Within HSE06 hybrid DFT, a C–Ti defect pair (C_N–Ti_Al) in wurtzite AlN (No. 186) (charge +1, spin 1/2, about C3v symmetry, nucleus: Al with 4 N at 1.89 to 1.90 Å, 2.97 Å from the atom with the most spin) (remark: the isotropic part lacks core polarization) is found to have a smallest-magnitude principal value of the ²⁷Al hyperfine tensor of 8.67 MHz, an aluminum-27 A-tensor principal value ranked second by magnitude of 8.67 MHz and a largest-magnitude principal value of the ²⁷Al hyperfine tensor of 9.86 MHz. A F–N defect pair (F_O–N_O) in theta-Al₂O₃ (charge +1, spin 1/2, on the O site with 3 Al at a mean 1.83 Å and the O site with 3 Al at a mean 1.79 Å, about C1 symmetry, nucleus: Al with 3 O at 1.75 to 1.79 Å and 1 N at 1.84 Å, 1.84 Å from the atom with the most spin) was studied in HSE06 hybrid DFT (remark: the isotropic part lacks core polarization), where its smallest-magnitude principal value of the ²⁷Al hyperfine tensor equals -31.0 MHz, its aluminum-27 A-tensor principal value ranked second by magnitude equals -32.6 MHz and its largest-magnitude principal value of the ²⁷Al hyperfine tensor equals -34.1 MHz.